{"formula": "BiSeO3Cl", "sg": "P2_12_12_1", "case": "neutral Se_i center, relative to the pure elements, supercell of 24 atoms", "xc": "DFT (PBEsol)", "defect formation energy [eV]": 1.70}
{"formula": "La2Cu6P3", "sg": "P31m", "case": "neutral V_Cu center (10-fold site), relative to the pure elements, supercell of 33 atoms", "xc": "DFT (PBEsol)", "defect formation energy [eV]": 0.72}
{"formula": "SnGe2STe2", "sg": "P3m1", "case": "neutral Te-on-S antisite, 24-atom cell, from the pure elements", "xc": "HSE06 hybrid DFT", "remark": "doubtful: it includes the strain energy of another functional's geometry", "defect formation energy [eV]": 0.21}
{"formula": "TaRuCo2", "sg": "I4/mmm", "case": "neutral Ru vacancy, 32-atom cell, from the pure elements", "xc": "DFT (PBEsol)", "defect formation energy [eV]": 2.20}
{"formula": "La3Y5S8", "sg": "R-3m", "case": "neutral S vacancy (next to 3 La and 3 Y), 32-atom cell, from the pure elements", "xc": "HSE06 hybrid DFT", "remark": "doubtful: it includes the strain energy of another functional's geometry", "defect formation energy [eV]": 4.52}
{"formula": "Na2NbVS4", "sg": "P-6m2", "case": "neutral S_Na center, relative to the pure elements, supercell of 32 atoms", "xc": "AM05", "remark": "doubtful: it includes the strain energy of another functional's geometry", "defect formation energy [eV]": 2.01}
{"formula": "LiRuO3", "sg": "C2/m", "case": "neutral Ru_Li center, relative to the pure elements, supercell of 30 atoms", "xc": "optB88-vdW", "remark": "doubtful: it includes the strain energy of another functional's geometry", "defect formation energy [eV]": 2.51}
{"formula": "Y5ZrSb6", "sg": "C2/m", "case": "neutral Zr-on-Y antisite (site 2 of 3), 36-atom cell, from the pure elements", "xc": "r2SCAN+D3(BJ)-ATM", "defect formation energy [eV]": 1.63}
{"formula": "Pt2STe3", "case": "neutral V_Pt center (next to 1 S and 5 Te) in a sheet, relative to the pure elements, supercell of 36 atoms", "xc": "r2SCAN meta-GGA", "remark": "doubtful: the cell, or its vacuum, may be too small for this result", "defect formation energy [eV]": 2.75}
{"formula": "Tl3AsSe3", "sg": "R3m", "case": "neutral Se_i center, relative to the pure elements, supercell of 28 atoms", "xc": "MACE-MPA-0 (machine-learned potential)", "defect formation energy [eV]": 0.58}
{"formula": "Y8As4PSe3", "sg": "R-3m", "case": "neutral As_i center, relative to the pure elements, supercell of 32 atoms", "xc": "optPBE-vdW", "remark": "doubtful: it includes the strain energy of another functional's geometry", "defect formation energy [eV]": 3.60}
{"formula": "FrNiBr3", "sg": "P6_3/mmc", "case": "neutral Fr_i center, relative to the pure elements, supercell of 30 atoms", "xc": "DFT (PBEsol)", "defect formation energy [eV]": 0.50}
{"formula": "Sr2CaNbO6", "sg": "P2_1/c", "case": "neutral V_O center (site 2 of 3), relative to the pure elements, supercell of 40 atoms", "xc": "r2SCAN meta-GGA", "defect formation energy [eV]": -0.87}
{"formula": "TiCu6Al6", "sg": "C2/m", "case": "neutral Ti_Cu center (site 2 of 2), relative to the pure elements, supercell of 26 atoms", "xc": "PET-OMat-S (machine-learned potential)", "defect formation energy [eV]": 0.97}
{"formula": "NiNb2S6", "sg": "C2/m", "case": "neutral Nb_i center, relative to the pure elements, supercell of 27 atoms", "xc": "r2SCAN meta-GGA", "remark": "doubtful: it includes the strain energy of another functional's geometry", "defect formation energy [eV]": -1.00}
{"formula": "MnCo5Ga6", "sg": "Immm", "case": "neutral Mn-on-Co antisite (site 1 of 3), 24-atom cell, from the pure elements", "xc": "PET-OMat-S (machine-learned potential)", "defect formation energy [eV]": 0.56}
{"formula": "MnPt5P", "sg": "P4/mmm", "case": "neutral N interstitial, 28-atom cell, from the pure elements", "xc": "DFT (PBEsol)", "defect formation energy [eV]": 2.43}
{"formula": "Ti3Pt2NiGe3", "sg": "P3m1", "case": "neutral V_Ti center (next to 6 Ge, 3 Ni and 1 Pt), relative to the pure elements, supercell of 36 atoms", "xc": "MACE-MPA-0 (machine-learned potential)", "defect formation energy [eV]": 2.57}
{"formula": "W2Mo7Pt3", "sg": "Pm", "case": "neutral Pt_Mo center (site 1 of 4), relative to the pure elements, supercell of 24 atoms", "xc": "PET-MAD-S 1.6 (machine-learned potential)", "defect formation energy [eV]": -1.32}
{"formula": "FeTa2O6", "sg": "C2/m", "case": "neutral V_O center (next to 1 Ta), relative to the pure elements, supercell of 36 atoms", "xc": "r2SCAN meta-GGA", "remark": "doubtful: it includes the strain energy of another functional's geometry", "defect formation energy [eV]": 6.59}
{"formula": "SrZn3Ga", "sg": "I4mm", "case": "neutral V_Sr center, relative to the pure elements, supercell of 25 atoms", "xc": "DFT (PBEsol)", "defect formation energy [eV]": 3.23}
{"formula": "GaAl2BP4", "sg": "P3m1", "case": "neutral V_B center, relative to the pure elements, supercell of 32 atoms", "xc": "HSE06 hybrid DFT", "remark": "doubtful: it includes the strain energy of another functional's geometry", "defect formation energy [eV]": 1.04}
{"formula": "Nb2RhS6", "case": "neutral Rh vacancy in a sheet, 45-atom cell, from the pure elements", "xc": "HSE06 hybrid DFT", "remark": "doubtful: it includes the strain energy of another functional's geometry", "defect formation energy [eV]": 3.84}
{"formula": "In6AlP6Sb", "sg": "R3m", "case": "neutral Sb_P center (site 6 of 6), relative to the pure elements, supercell of 42 atoms", "xc": "SevenNet-l3i5 (machine-learned potential)", "defect formation energy [eV]": 0.42}